Calculated properties

Calculations on orthorhombic LiTi₃O₄ (space group Cmmm, #65) with SevenNet-0 (machine-learned potential) yield a volume per atom of 9.3 Å³/atom.